Computed values

With optB88-vdW//rev-vdW-DF2, we obtain for HCOOH* → HCO* + OH* on CH2CHCH2-precovered Mo(110) (2.7 CH2CHCH2/nm²) (1.12 nm² of surface per periodic cell) (remark: the same calculation in rev-vdW-DF2 missed its lab check on clean surfaces' barriers; any barrier to entering the layer is left out) an Ea,app (from the gas-phase reactant) of -1.28 eV. With rev-vdW-DF2, we obtain for the reaction Ir(MeCp)(chd)* → Ir(chd)* + (MeCp)* on Ir(100) (chd: 1,3-cyclohexadiene) (remark: this method missed its lab check) an Ea,app (from the gas-phase reactant) of -3.95 eV. Calculations on the dissociation of adsorbed CH3OH into CH2OH* and H* on Rh(111) bearing 1.3 hexafluoroacetylacetonate per nm² (1.57 nm² cell, hfac: hexafluoroacetylacetonate) with rev-vdW-DF2 (remark: this method missed its lab check on clean surfaces' barriers; any barrier to entering the layer is left out) yield an Ea,app (from the gas-phase reactant) of -0.38 eV. With r2SCAN+rVV10//rev-vdW-DF2, we obtain for the reaction (CH3)2NNH2* → N(CH3)2* + NH2* on Ru(0001) precovered with 1.3 hfac per nm² (1.59 nm² cell, hfac: hexafluoroacetylacetonate) (remark: the same calculation in rev-vdW-DF2 missed its lab check on clean surfaces' barriers; any barrier to entering the layer is left out) an Ea,app (from the gas-phase reactant) of -2.04 eV.